First-principles data

At the r2SCAN+rVV10 level, Zr2OCl (P-3m1) shows a density of 5.17 g/cm³, a cohesive energy of 6.11 eV/atom and a states at Fermi level of 0.57 per eV per atom.
According to r2SCAN+U, Li₃CrV₂O₆ (C2/m) has a density of 4.22 g/cm³ and an energy above competing phases of 1 meV/atom.